Compound	Space group	Method	avg. Bader charge (Ta) [e]	avg. Bader charge (V) [e]	avg. Bader charge (Mo) [e]
Ta6VMo	I4/mmm	r²SCAN	0.06	0.43	-0.80